Simulation summary

At the LAK on r2SCAN geometries level, an H atom (of a hydroxyl; nearest O at 0.976 and 1.93 Å; its O has Zn at 2.00 Å (which has 4 O), In at 2.17 Å (3 O)) at interstitial H (charge -1; as a hydroxyl; nearest metals In at 2.6 Å, Zn at 2.6 Å, Ga at 2.7 Å, Ga at 2.8 Å and In at 3.0 Å) in amorphous InGaZnO4 (remark: such values missed their lab check, which had only other elements; a learned potential made the glass; metals trap two of the electrons, and in HSE06 such forms are almost never as stable as charge +1; includes a lasting rearrangement of the glass) shows a quadrupole coupling C_Q of ²H of 0.259 MHz and a field-gradient asymmetry η of 0.08.
According to r2SCAN+rVV10, an individual Co ad-atom on Co(0001) whose topmost layer has one in four atoms replaced by Ag (remark: this method missed its lab check on metal adatoms; the added element's arrangement is assumed) has an adsorption energy from the free atom (negative if bound) of -4.323 eV.
At the transition-state theory with Eckart tunneling on PBE0-D3(BJ)//ωB97X-D3(BJ) level, the gas-phase protolysis MoH2Cp2 + HI → MoHCp2I + H2 (remark: the same calculation in ωB97M-V missed its lab check on rates) shows a log10 of the rate constant in cm³ molecule⁻¹ s⁻¹ (100 °C, high-pressure limit) of -22.6, a log10 of the rate constant in cm³ molecule⁻¹ s⁻¹ (200 °C, high-pressure limit) of -20.6, a log10 of the rate constant in cm³ molecule⁻¹ s⁻¹ (300 °C, high-pressure limit) of -19.2 and a log10 of the rate constant in cm³ molecule⁻¹ s⁻¹ (400 °C, high-pressure limit) of -18.2.
According to PBEsol + Boltzmann transport with a constant mean free path, Ni2CuSn (Fm-3m) (r2SCAN structure) (remark: the same calculation in r2SCAN missed its lab check; the lattice has imaginary phonons at 295 K in one or more functionals) has an apparent carrier density from the size of the mean Hall coefficient at 295 K of 75.8 ×10²² cm⁻³ and a Hall mobility at 295 K per nm of mean free path of 0.116 cm²/(V s).